crystal & symmetry & system & method & result \\
\hline
orthorhombic Cs$_4$Ge$_3$S$_3$ & Fmm2, No. 42 & 1.5 GPa & r²SCAN & a-axis lattice constant 8.814 Å; lattice constant b 10.16 Å; unit cell dimension c 15.27 Å; ρ$_{calc}$ 4.107 g/cm3; mean nearest-neighbour (NN) spacing 2.783 Å; shortest S–neighbor distance in the first coordination shell 2.206 Å \\
WNb2ReS8 & P-6m2 & - & PBE+D3(BJ) & enthalpy of formation -0.9 eV per atom \\